{"formula": "H-covered Ru(0001) (1 ML, fcc sites)", "case": "inhibitor layer of butanethiol (bound by BuSH → C4H9S* + ½ H2), 1.57 nm² periodic slab model", "xc": "RPBE//r2SCAN+rVV10", "remark": "r2SCAN+rVV10 missed its lab check on layers' densities and losses; this layer may not form", "stepwise reaction energy per added molecule for a coverage increase from 0 to 0.6 molecules/nm² [eV]": 0.62}
{"formula": "clean TiN(100) surface", "case": "inhibitor layer of 1-hexene (bound by BuCHCH2 → C6H11* + ½ H2), 1.78 nm² periodic slab model", "xc": "optB88-vdW//r2SCAN+rVV10", "remark": "r2SCAN+rVV10 missed its lab check on layers' densities and losses; this layer may not form", "stepwise reaction energy per added molecule for a coverage increase from 0 to 0.6 molecules/nm² [eV]": -0.66}
{"formula": "W(110), with half a layer of O in threefold hollows (2×1)", "case": "inhibitor layer of butanethiol (bound by BuSH → C4H9S* + ½ H2), 1.70 nm² cell", "xc": "RPBE//r2SCAN+rVV10", "remark": "r2SCAN+rVV10 missed its lab check on layers' densities and losses", "stepwise reaction energy per added molecule for a coverage increase from 0 to 0.6 molecules/nm² [eV]": -0.77}
{"formula": "bare Mo(110)", "case": "inhibitor layer of (dimethylamino)dimethyl(3,3,3-trifluoropropyl)silane (bound by SiMe2(C2H4CF3)(NMe2) → SiC7H15NF3* + ½ H2), 1.54 nm² cell", "xc": "rev-vdW-DF2//r2SCAN+rVV10", "remark": "r2SCAN+rVV10 missed its lab check on layers' densities and losses", "stepwise reaction energy per added molecule for a coverage increase from 0 to 0.7 molecules/nm² [eV]": -1.51}
{"formula": "a-HfO2 (6.7 OH/nm²)", "case": "inhibitor layer of CF3C2H4SH (bound by CF3C2H4SH + OH* → C3H4SF3* + H2O), 1.19 nm² periodic slab model", "xc": "rev-vdW-DF2//r2SCAN+rVV10", "remark": "r2SCAN+rVV10 missed its lab check on layers' densities and losses; one patch of a glass that a learned potential made", "stepwise reaction energy per added molecule for a coverage increase from 0 to 0.8 molecules/nm² [eV]": -0.10}
{"formula": "bare cubic TaN(100), distorted", "case": "inhibitor layer of pyridine (bound by pyridine → C5H4N* + ½ H2), 1.54 nm² cell", "xc": "r2SCAN+rVV10", "remark": "this method missed its lab check on layers' densities and losses; its electronic state is in doubt; r2SCAN+rVV10's magnetism here may be an artefact", "stepwise reaction energy per added molecule for a coverage increase from 0 to 0.6 molecules/nm² [eV]": -2.00}
{"formula": "CoSi2(111) terminating in a Si-Co-Si sandwich layer, without adsorbates", "case": "inhibitor layer of aniline (bound by aniline → C6H6N* + H*), 1.10 nm² periodic slab model", "xc": "optB88-vdW//r2SCAN+rVV10", "remark": "r2SCAN+rVV10 missed its lab check on layers' densities and losses", "stepwise reaction energy per added molecule for a coverage increase from 0 to 0.9 molecules/nm² [eV]": -1.46}
{"formula": "clean Ir(111)", "case": "inhibitor layer of (dimethylamino)trimethylsilane (bound by SiMe3(NMe2) → SiC5H14N* + ½ H2), 1.59 nm² periodic slab model", "xc": "optB88-vdW//r2SCAN+rVV10", "remark": "r2SCAN+rVV10 missed its lab check on layers' densities and losses", "stepwise reaction energy per added molecule for a coverage increase from 0 to 0.6 molecules/nm² [eV]": -1.09}
{"formula": "clean Cu(100)", "case": "inhibitor layer of butanethiol (bound by BuSH → C4H9S* + ½ H2), 1.01 nm² periodic slab model", "xc": "rev-vdW-DF2//r2SCAN+rVV10", "remark": "r2SCAN+rVV10 missed its lab check on layers' densities and losses", "stepwise reaction energy per added molecule for a coverage increase from 0 to 1 molecules/nm² [eV]": -1.68}